Simulation summary

compound & symmetry & system & method & remark & result & experiment \\
\hline
SnAg2MgTe4 & I-42m & - & r2SCAN0 & - & calculated minimum direct band gap 1.616 eV & - \\
AlZn4Ag2Si & P-6m2 & - & TASK & - & electronic density of states near the Fermi level (within about 0.2 eV) 0.267 states/eV per atom & - \\
CrB-type ScSi & Cmcm & at 5 GPa & HSE06 & - & electronic density of states near the Fermi level (within about 0.2 eV) 0.389 states/eV per atom; mean Fermi speed 5.816 10⁵ m/s & - \\
Sn4Au3 & C2/m & - & SevenNet-l3i5 (machine-learned potential) & - & minimum optical phonon frequency ω_min at the Γ point (imaginary modes negative) 15.59 cm⁻¹ & - \\
wurtzite CdS & P6_3mc & uniaxial ε_[1-100] = +1.5%, ε⊥ = 0 & Stillinger-Weber (force field) & - & energy difference ΔE with respect to the unstrained lattice 2.037 meV atom⁻¹; uniaxial normal stress (compression negative) 1.749 GPa & - \\
Ag3Y2Ba & P4/mmm & - & r2SCAN & - & cell length a 3.757 angstrom; cell parameter along the c axis 11.32 angstrom; crystallographic density Dx 6.636 g/cc; average nearest-neighbor distance ⟨dNN⟩ 3.163 angstrom & - \\
CuW7 & C2/m & - & GFN1-xTB (tight binding) & - & mean atomic volume 17 Å³ per atom & - \\
ScZrTaO6 & P42nm & +2.4% biaxial strain in the (001) plane & PBEsol & - & calculated minimum direct band gap 3.372 eV & - \\
Al2GaB2N5 & Cm & +5.4% shear, axes [001] and [010] & HSE06 & without LO-TO splitting & highest-frequency Γ mode without LO–TO splitting 1034 cm⁻¹ & - \\
B2Al3P2As3 & R3m & - & r2SCAN & - & orientationally averaged effective hole mass (harmonic average) 0.297 m_e & - \\
MgYScHfO6 & R3 & -3.6% biaxial strain in the (0001) plane & LDA & - & mean atomic volume 11 Å³ per atom & - \\
delafossite GaCuO2 & - & - & PET-OMAD-S (machine-learned potential) & - & ΔE relative to P63/mmc -0.16 meV atom⁻¹ & - \\
Zr2InN & R-3m & - & r2SCAN & - & crystallographic density Dx 7.388 g/cc; average nearest-neighbor distance ⟨dNN⟩ 2.488 angstrom; cell length a 3.283 angstrom; cell parameter along the c axis 22.48 angstrom; mean distance d_avg of the 12 nearest atoms from the In site 3.206 angstrom & Zr2InN (hexagonal, P63/mmc): density = 7.53 g/cm³ (X-ray density) \\
Sr2SiF8 & C2/m & - & WC & - & mean atomic volume 14 Å³ per atom & - \\
NiIrCa2 & R3m & - & rVV10 & - & calculated bandgap 0.0 eV & - \\
AgLiAu6 & Cmmm & - & PET-OMat-S (machine-learned potential) & - & B0 109 GPa & - \\